Simulation summary

RPA+ on r2SCAN's orbitals predicts that migration of the tin interstitial in diamond-cubic Si (net charge 0) (remark: In r2SCAN a form with the displaced host atom further from the guest, or the host further rearranged, lies up to 0.1 eV below the lowest compact form; r2SCAN's gap at that k-point is only 0.28 eV in one structure, and the RPA is unsure at small gaps) has a 3D migration barrier of 0.51 eV.
r2SCAN meta-GGA gives Hf migration by the interstitial mechanism in BN (F-43m) (zinc-blende, charge +2) a 3D migration barrier of 3.82 eV.
r2SCAN meta-GGA gives Cl migration by the interstitial mechanism in ZnTe (zinc-blende, charge -1) (remark: this method missed its lab check) a 3D migration barrier of 1.08 eV.
HSE06 hybrid DFT gives migration of the ruthenium interstitial in anatase O₂Ti (net charge +4, unpaired electrons: 2) a 3D migration barrier of 1.57 eV.
r2SCAN meta-GGA predicts that migration of the hafnium interstitial in wurtzite AlN (doubly positive) has a migration barrier within the (0 0 1) plane of 2.44 eV and an upper bound on the 3D migration barrier of 2.53 eV.
HSE06 on a learned potential's paths gives vacancy-mediated copper self-diffusion in kesterite Cu₂GeS₄Zn (#82) (ion charge: 1, path: the easiest) an Em of 0.93 eV.
RPA+ on r2SCAN's orbitals gives vacancy-mediated chlorine self-diffusion in rock-salt ClK (singly positive) an activation energy for one nearest-neighbor hop (4.45 Å) of 0.74 eV.
HSE06 on a learned potential's paths gives Cu migration by the vacancy mechanism in stannite Cu2CdSiTe4 (I-42m) (charge: 1, path: the easiest) an Em of 0.83 eV.
r2SCAN meta-GGA gives Cr migration by the interstitial mechanism in CaF2 (Fm-3m) (fluorite-type, charge +1, unpaired electrons: 5) (remark: r2SCAN's barrier changed by -0.31 eV from the smaller supercell to the larger, so it may not be converged in the cell's size) a 3D migration barrier of 1.55 eV.
RPA+ on HSE06's orbitals gives migration of the carbon interstitial in zircon-type O₄SiZr (doubly negative) (remark: this method missed its lab check) an E_mig for diffusion along [1 0 0] of 1.48 eV.
RPA+ on HSE06's orbitals predicts that F migration by the interstitial mechanism in ZnS (zinc-blende, charge -1) (remark: this method missed its lab check) has a 3D migration barrier of 1.34 eV.
r2SCAN meta-GGA predicts that migration of the sulfur interstitial in 3C-CSi (net charge 0) (remark: r2SCAN's barrier changed by +0.32 eV from the smaller supercell to the larger, so it may not be converged in the cell's size; this method missed its lab check) has a 3D migration barrier of 1.29 eV.
CCSD(T) embedded in RPA+ predicts that migration of the hydrogen interstitial in orthorhombic F₃Y (singly positive) (remark: this method missed its lab check) has a migration energy within the (0 1 0) plane of 0.39 eV.
RPA+ on r2SCAN's orbitals gives migration of the N_O–V_O pair in β-Ga₂O₃ (singly negative) (remark: this method missed its lab check) an E_mig for diffusion along [0 1 0] of 4.06 eV.
RPA+ on r2SCAN's orbitals gives migration of the chlorine interstitial in rhombohedral AlLaO₃ (singly negative) (remark: The lowest form's or the saddle's largest moves, in the smaller cell and then in HSE06, add up to over 0.8 Å, so HSE06's value is less sure; this method missed its lab check) a 3D migration barrier of 1.04 eV.
HSE06 hybrid DFT gives Br migration by the interstitial mechanism in C (Fd-3m) (diamond-cubic, charge -1) (remark: r2SCAN's barrier changed by +0.36 eV from the smaller supercell to the larger, so it may not be converged in the cell's size) a 3D migration barrier of 5.75 eV.
RPA+ on r2SCAN's orbitals gives migration of the zirconium interstitial in monoclinic HfO₂ (doubly positive) (remark: this method missed its lab check) an E_mig for diffusion along [1 0 1] of 2.54 eV.
HSE06 hybrid DFT predicts that migration of the lithium interstitial in bixbyite O₃Y₂ (singly positive) has a 3D migration barrier of 0.87 eV.
r2SCAN meta-GGA predicts that migration of the platinum interstitial in β-N₄Si₃ (net charge 0) has a migration barrier height along [0 0 1] of 0.48 eV.
r2SCAN+rVV10 on a learned potential's paths gives migration of the arsenic interstitial in As₆Sn₂Sr₅ (#55) (path: the easiest) an Em of 0.85 eV.
HSE06 hybrid DFT predicts that migration of the chromium interstitial in α-quartz O₂Si (doubly positive, unpaired electrons: 4) (remark: this method missed its lab check) has an E_mig for diffusion along [0 0 1] of 0.44 eV.
HSE06 hybrid DFT gives migration of the Sc_Zr–V_Zr pair in monoclinic O₂Zr (net charge -5) (remark: The guest and the vacancy have formal charges of one sign, so they may repel, and be kept together only by the definition) a migration barrier height along [0 0 1] of 2.39 eV and an energy at the top of the highest solute-atom jump of 2.39 eV.
RPA+ on r2SCAN's orbitals gives S migration by the vacancy mechanism in In2O3 (bixbyite, on O's site, paired with a vacancy of O, charge +2) (remark: this method missed its lab check) a 3D migration barrier of 2.45 eV.
r2SCAN meta-GGA gives migration of the Be_B–V_B pair in zinc-blende AsB (net charge -4) (remark: The guest and the vacancy have formal charges of one sign, so they may repel, and be kept together only by the definition; In r2SCAN a form with the empty site further from the guest, or the host further rearranged, lies up to 0.3 eV below the lowest compact form; The r2SCAN search in 216 sites also met a path whose top is at only about 3.1 eV) a 3D migration barrier of 3.58 eV and an energy at the top of the highest solute-atom jump of 1.90 eV.